Formula	Space group	System	Functional	Remark	net magnetic moment μ [μ_B/atom]	measured
Cd₂MnI₅Cl	Cm, monoclinic	-1.5% [100] uniaxial strain	MVS	-	0.56	-
CoZn₃	I4/mmm, tetragonal	in the unit cell of CoPt₃	WC	-	0.22	-
Cu2NiZrO4	P2/m	-	PBEsol+U	-	0.25	-
Pt₅Ni	P4/mmm, tetragonal	-	AM05	doubtful	0.14	-
FeNi₂CuN	P4/mmm, tetragonal	-	r2SCAN meta-GGA	-	0.65	-
Sr₂MnZnO₂S₂	Cm, monoclinic	-	HSE06 hybrid DFT	-	0.00	-
chromium dioxide	Fm3̄m, cubic	in the unit cell of WO₂	WC	-	0.67	unstrained CrO2 (P42/mnm): saturation moment per atom 0.67 μB (approximate)
NiPt₅Fe₂	I4/mmm, tetragonal	-	HISS	-	1.28	-
HfZr₂Co₆Sn₃	Immm, orthorhombic	-	rVV10	-	0.51	-
TiIrCoAl	F4̄3m, cubic	at a pressure of 16 GPa	WC	-	0.24	-
copper iron selenide	P4̄m2, tetragonal	-	r2SCAN-L	not the ground state	0.99	-
Fe₂CoZn	P4mm, tetragonal	-	WC	-	1.58	-
NaDyS₂	R3̄m, rhombohedral	(112̄0) in-plane biaxial strain of +2%	r2SCAN meta-GGA	-	1.25	-
TaV2S5Se	P3m1	-	BEEF-vdW	doubtful: it relaxed to a cell whose proportions differ from the given one's by over 8%	0.22	-
CoPdNi₂	P4/mmm, tetragonal	-	r2SCAN+rVV10	-	0.98	-
Mn₂OsSi	Pmmm, orthorhombic	(100) in-plane biaxial strain of -1.2%	DFT-LDA	-	0.53	-